DFT results

Formula & Space group & Case & Method & Remark & Result \\
\hline
amorphous Ta$_2$O$_5$ with 4.7 OH per 100 Å² of surface & - & reaction [C2H5O]* + Ru(tmm)(CO)3 → [C2H5O]Ru(tmm)(CO)2* + CO (Ru(tmm)(CO)3 = tricarbonyl(trimethylenemethane)ruthenium) at a full inhibitor layer of ethanol (bound by EtOH + OH* → C2H5O* + H2O; 4.7 per nm²), in-plane cell area 1.27 nm², pressure of the gas 10 Pa & transition-state theory on rev-vdW-DF2//r²SCAN+rVV10 & not checked against measurements; from a constrained structure, not a true saddle; one patch of a glass that a learned potential made; the slab has a lower form; the true top may be higher; with estimated vibrations & Arrhenius activation energy of the reaction from the adsorbed state (250 °C) 2.17 eV; log10 of the rate constant of the reaction from the adsorbed state in s⁻¹ (250 °C) -8.1; log10 of the reaction probability per collision (250 °C) -22.8 \\
gas-phase reaction Al(CH3)2Cp → Al(cyclo[CCHCHCHCH])(CH3) + CH4 & - & - & ωB97M(2)//PBE0-D3(BJ) & not checked against measurements & reaction enthalpy at 298 K 201.8 kJ/mol \\
gas-phase dissociative electron attachment e⁻ + LaH(NHMe)2 → La(NHMe)2 + H⁻ & - & - & PBE0-D3(BJ)//ωB97X-D3(BJ) & not checked against measurements & thermochemical threshold energy at 0 K 2.18 eV \\
diamond cubic Si & Fd-3m & Al on Si's site next to interstitial C, charge 0, spin 1/2, about C2v symmetry, nucleus: Al with 1 C at 1.88 Å and 2 Si at 2.35 Å, part of the defect, 1.88 Å from the atom with the most spin & HSE06 & the isotropic part lacks core polarization & isotropic ²⁷Al hyperfine coupling a -38.8 MHz; axial ²⁷Al hyperfine coupling b (A∥ = a + 2b) 0.92 MHz \\
m-zirconia & - & Pt substituting for Zr (PtZr), most favourable atomic arrangement for each defect charge & r2SCAN & not checked against measurements & transition level above valence band (+1/0) 0.38 eV; pressure coefficient of the transition level's height above the valence band (+1/0) -1 meV/GPa; pressure coefficient of the transition level's depth below the conduction band (+1/0) 2 meV/GPa \\
cleavage of the Si–O bond by aqueous OH⁻ in the Si(OH)$_2$F-OSi(OH)$_3$ cluster model of SiO$_2$ & - & no further explicit waters, etchant at 1 mol/L, associative path & r²SCAN-D4/SMD//B3LYP-D4 & this method missed its lab check; with so few waters the separated reactants lie too high, so the etchant seems too reactive & Gibbs energy barrier at 25 °C (largest rise from the reactants or any minimum reached first) 36.5 kJ/mol; log10 of the Eyring rate per bond in s⁻¹ (25 °C, 1 mol/L of etchant) 6.4 \\
bare Ru(0001) & - & inhibitor layer of (dimethylamino)trimethylsilane (bound by SiMe3(NMe2) → SiC5H14N* + ½ H2), 1.57 nm² cell, 0.6 molecules per nm² & r²SCAN+rVV10 & - & work function 4.13 eV \\
α-gallium oxide & - & F at an interstitial site ($\mathrm{F_{i}}$) & r2SCAN & a lower state may be missing; the spin is unsure & unpaired electrons (charge +3) 0.0; unpaired electrons (charge +1) 0.0; unpaired electrons (charge -1) 0.0 \\
the transition state of the gas-phase reaction MoOF4 + SiH(NH2)3 → MoH(OSi(NH2)3)F4 & - & singlet path; second reactant: a molecular model of a hydride on nitride; surface modeled: silicon nitride & ωB97X-D3(BJ) & another of the model's groups binds in the highest saddle, which may lie too low & Si-H distance (breaking bond) 1.62 Å; Si-H Mayer bond order (breaking bond) 0.50; Mo-H distance (forming bond) 1.86 Å; Mo-H Mayer bond order (forming bond) 0.46; Si-O distance (forming bond) 2.00 Å; Si-O Mayer bond order (forming bond) 0.53 \\
reaction GaF$_3$(C$_2$H$_4$)(g) + e⁻ → GaF$_2$(C$_2$H$_4$)(g) + F⁻(g) & - & - & B2GP-PLYP-D3(BJ)//ωB97X-D3(BJ) & not checked against measurements & thermochemical threshold energy at 0 K 1.93 eV \\
α-silicon nitride & P31c & Sb substituting for Si (SbSi), Wyckoff position 6c, coordinated by 4 N at an average distance of 1.74 Å & DD-RSH-CAM & this charge state isn't settled & distance from the Sb atom to its nearest neighbour, N (charge +1) 1.91 Å; displacement of the Sb atom from the lattice site (charge +1) 0.09 Å; distance from the Sb atom to its nearest neighbour, N (charge -1) 2.05 Å; displacement of the Sb atom from the lattice site (charge -1) 1.66 Å; distance from the Sb atom to its nearest neighbour, N (charge -2) 2.06 Å; displacement of the Sb atom from the lattice site (charge -2) 1.71 Å \\
tetragonal BaTiO3 & P4mm & interstitial Si & DD-RSH-CAM & the perfect host is probably unstable at 0 K & distance from the Si atom to its nearest neighbour, O (charge +4) 1.66 Å; distance from the Si atom to its nearest neighbour, O (charge +3) 1.66 Å; distance from the Si atom to its nearest neighbour, O (charge +2) 1.67 Å \\
two-atom system of uncharged Al and Se in free space & - & lowest state found, referenced to the free atoms & scalar-relativistic MP2 & not checked against measurements; the basis may hold a barely bound electron too tightly & interaction energy (0.6 Å apart) 520.2 eV \\
m-ZrO$_2$ (P21/c) with Si on 6.25% of cation sites, dopants filling adjacent cation planes in turn normal to the polar-phase b axis & - & Zr$_{30}$Si$_2$O$_{64}$ cell at its equilibrium lattice parameters & HSE06 on r²SCAN+rVV10 geometries & not checked against measurements; the monoclinic phase is strongly distorted & energy relative to the polar Pca21 phase -66.3 meV per formula unit \\
amorphous InGaZnO4 & - & O atom (neighbours Ga at 2.03 Å (which has 5 O), In at 2.04 Å (4 O), In at 2.22 Å (6 O); 2.34 Å from the defect) at an O vacancy (charge +2; the missing O was bonded to 2 In and 1 Ga; nearest metals In at 2.3 Å, In at 2.5 Å, Ga at 3.0 Å, In at 3.2 Å and Ga at 3.4 Å) & r²SCAN with half a core hole & such values missed their lab check; a learned potential made the glass & shift of the onset of the O K-edge absorption (relative to the same atom without the defect) -1.15 eV; shift of the centroid of the O K-edge absorption (relative to the same atom without the defect) -0.80 eV \\
the gas-phase dissociative ionization e⁻ + GeH(CF3) → Ge(CF3)⁺ (rearranged) + H + 2 e⁻ & - & - & r²SCAN-D4//ωB97X-D3(BJ) & not checked against measurements & thermochemical threshold energy at 0 K 10.21 eV \\
Cu at the Σ5 (210)[001] symmetric tilt grain boundary in bcc Mo & - & one solute atom per 0.89 nm² & RPBE & only its sign in r2SCAN was checked against measurements & Rice-Wang change in the work of separation per solute atom (negative if embrittling) (solute at its most stable site on either fracture surface) -0.82 eV \\
adsorbate-free (111) surface of CoSi$_2$ with Si/Co/Si as its top three atomic layers & - & surface Co atom (bonded to 7 Si, and to Si of the adsorbate; 0.4 Å below the adsorbate-free surface's top heavy atom) beside intact adsorbed SiH2(NEt2)2, at a coverage of 0.91/nm² & RPBE ΔSCF on r²SCAN+rVV10 geometries & its lab check passed, but had no case like this; partly dissociated, with a bond stretched by over 18%; its calibration, in a metal, may not carry over; at best metastable, as a reacted form is lower & core-level Co 2p3/2 binding energy (from the Fermi level, calibrated to one measured line) 778.68 eV \\
reactant complex of the gas-phase ligand exchange Rh(CH2CHCHCH2)Cp + Al(CH3)3 → Rh(CH2CHCHCH2)(CH3) + Al(CH3)2Cp & - & spin-zero state & ωB97X-D3(BJ) & - & Al-C distance (bond that the reaction forms) 3.03 Å; Al-C Mayer bond order (bond that the reaction forms) 0.02 \\
Al$_5$Mo & R$\bar{3}$c & Al_Mo–V_Mo defect complex & r2SCAN & not checked against measurements; uses lower magnetic states in which it wasn't relaxed & migration volume (along c) 4.4 Å³; Vineyard attempt frequency (along c) 310 THz; magnitude of the saddle's imaginary frequency (along c) 3.5 THz \\
two-atom system of uncharged N and O in free space & - & lowest state identified, negative values mean the oxygen end is negative & scalar-relativistic r²SCAN & - & dipole moment (0.05 Å apart) -0.08 D; dipole moment (0.07 Å apart) -0.17 D; dipole moment (0.1 Å apart) -0.32 D; dipole moment (0.125 Å apart) -0.42 D; dipole moment (0.15 Å apart) -0.18 D; dipole moment (0.2 Å apart) -0.32 D \\
gaseous TiMe & - & name: methyltitanium & binary-encounter-Bethe (BEB) theory on Hartree-Fock orbitals with an ωB97M-V threshold & not checked against measurements; Hartree-Fock's electronic state may differ from DFT's & electron-impact ionization rate coefficient (Maxwellian electrons, kT = 2 eV) 1.5e-15 m³/s; electron-impact ionization rate coefficient (Maxwellian electrons, kT = 3 eV) 6.2e-15 m³/s; electron-impact ionization rate coefficient (Maxwellian electrons, kT = 5 eV) 2.4e-14 m³/s; electron-impact ionization rate coefficient (Maxwellian electrons, kT = 10 eV) 8.2e-14 m³/s \\
formation of the CF$_3$⁺/PH$_2$⁻ ion pair in electron collisions with free PH$_2$(CF$_3$) molecules & - & - & CCSD(T)//ωB97X-D3(BJ) & not checked against measurements & thermochemical threshold energy at 0 K 10.89 eV \\
gas-phase reaction SiMe3(NEt2) + NH3 → SiMe3(NH2) + HNEt2 & - & - & ωB97M-V//PBE0-D3(BJ) & not checked against measurements & reaction enthalpy at 298 K -2.3 kJ/mol; Gibbs energy of reaction at 298 K and 1 bar -12 kJ/mol; Gibbs energy of reaction at 500 K and 1 bar -20 kJ/mol; Gibbs energy of reaction at 700 K and 1 bar -29 kJ/mol \\
Al(Me-amd)Cl$_2$ adsorption on the Al/Ni-terminated (110) surface of NiAl & - & Me-amd: N,N'-dimethylacetamidinate & optB88-vdW//rev-vdW-DF2 & the same calculation in rev-vdW-DF2 missed its lab check & adsorption energy (negative if bound) -1.66 eV; formation energy (against Al(s), CH4(g), NH3(g), HCl(g) and H2(g)) -1.07 eV \\
non-crystalline Ga-Zn oxide of metal composition Ga:Zn = 2:1 & - & O atom (bonded to 2 Ga and 1 Zn; 2.62 Å from the defect) at an O vacancy holding one H (charge +1; as H on metal; the missing O was bonded to 2 Ga and 1 Zn; nearest metals Ga at 1.8 Å, Zn at 2.2 Å, Ga at 2.8 Å, Ga at 3.1 Å and Ga at 3.3 Å) & LAK on r²SCAN geometries & such values missed their lab check; a learned potential made the glass & quadrupole coupling C_Q of ¹⁷O 4.31 MHz \\
amorphous multicomponent oxide with In, Ga and Zn cations in a mole ratio of 2:1:3 & - & Zn atom (bonded to 4 O; 2.45 Å from the defect) at an O vacancy (charge 0; the missing O was bonded to 2 In and 2 Zn; nearest metals Zn at 1.6 Å, In at 1.7 Å, In at 2.4 Å, Zn at 2.4 Å and Zn at 3.7 Å) & r2SCAN & such values missed their lab check; a learned potential made the glass & quadrupole coupling C_Q of ⁶⁷Zn 24.9 MHz; field-gradient asymmetry η 0.53 \\
methylated amorphous SiO$_2$ with 2.8 Si-CH$_3$/nm² and 1.4 OH/nm² (model of SiOCH) & - & tricarbonyl(2,3-dimethylbutadiene)ruthenium adsorbed on a full inhibitor layer of bis(dimethylamino)dimethylsilane (bound by SiMe2(NMe2)2 + H* → SiC4H12N* + C2H7N; 0.7 per nm²), simulation cell cross-section 1.45 nm² & transition-state theory on r²SCAN+rVV10 & not checked against measurements; one patch of a glass that a learned potential made; the slab may have a lower form; with estimated vibrations & log10 of the rate constant of molecular desorption in s⁻¹ (150 °C) 12.5 \\
two-atom system of uncharged Ne and Tl in free space & - & lowest state found, impact parameter b = 0, vs. E$_{cm}$ & scalar-relativistic Hartree-Fock & not checked against measurements & distance of closest approach (at 300 eV) 0.766 Å; distance of closest approach (at 1000 eV) 0.538 Å; distance of closest approach (at 3000 eV) 0.3666 Å \\
the gas-phase dissociative electron attachment e⁻ + Zr(NEtMe)2 → Zr(NEtMe)⁻ + NEtMe & - & - & r²SCAN-D4//ωB97X-D3(BJ) & not checked against measurements; a ground state's spin is unsure & thermochemical threshold energy at 0 K 3.23 eV \\
reaction of adsorbed ZnCl with adsorbed H to form adsorbed Zn and adsorbed HCl on W(110) & - & - & harmonic transition-state theory on optB88-vdW//rev-vdW-DF2 & the same calculation in rev-vdW-DF2 missed its lab check on barriers; no saddle was found on the path & log10 of the forward rate constant in s⁻¹ (200 °C, per site at unit coverages) -7.8; log10 of the forward rate constant in s⁻¹ (300 °C, per site at unit coverages) -3.6; log10 of the forward rate constant in s⁻¹ (400 °C, per site at unit coverages) -0.6; log10 of the backward rate constant in s⁻¹ (300 °C, per site at unit coverages) 11.6 \\
gaseous AlCl(OH)2 & - & name: chlorodihydroxoaluminium & ωB97X-D3(BJ) & - & Hirshfeld charge on the Al atom 0.67 e; Hirshfeld charge on the Cl atom -0.21 e; Hirshfeld charge on each hydroxo ligand -0.23 e \\